At the PET-MAD level, the (111) surface of La2TiVO6 (P21/c) shows a MLIP molecular adsorption energy of CH<sub>4</sub> (MLIP-relaxed structures) of -0.53 eV.
According to PET-MAD, the tetragonal Pd4 Se1 (112) surface (#114) has a MLIP molecular adsorption energy of CH<sub>4</sub> (MLIP-relaxed structures) of -0.33 eV.